Calculated properties

Calculations on substitutional Al on the Ga site in gallium(III) antimonide-I (neutral) with DFT (PBEsol) (remark: the host's gap nearly or wholly closes in this functional) yield an isotropic on-site force constant of Al of 8.1 eV/Å². With r2SCAN ΔSCF on r2SCAN+rVV10 geometries, we obtain for a Cl atom (in Cl2Ti; bonded to Ti, and to Mo of the surface; one of 2 alike) of reacted TiCl4 (split into Cl2Ti (on Mo) and 2 × Cl (on Mo)) on pristine Mo(110) (coverage 0.89 per nm²) (remark: its lab check passed, but had no case like this; other products may be lower) a Cl 2p3/2 binding energy (referenced to the Fermi level, calibrated to one measured line) of 198.99 eV. Calculations on the gas-phase dissociative ionization e⁻ + GaCl(NEt2) → GaCl + NEt2⁺ (rearranged) + 2 e⁻ with ωB97M-V//ωB97X-D3(BJ) (remark: not checked against measurements) yield a thermochemical threshold E_th(0 K) of 5.82 eV. With r2SCAN+rVV10, we obtain for a short-circuited Pt(111)/wurtzite Al₀.₆₇Sc₀.₃₃N(0001)/Pt(111) capacitor (8 cation planes thick, ordered alloy with zigzag chains of the rarer cation, fcc Pt strained to fit the film, abrupt single-domain model, with 2/3 N added for each outermost cation at its top interface, polarized away from the top interface, at the interface that the polarization points away from) (remark: not checked against measurements; an electrode reconstructed) an areal density of N-N bonds of 3.6 per nm², a shortest length of N-N bonds of 1.37 Å and a mean length of N-N bonds of 1.37 Å.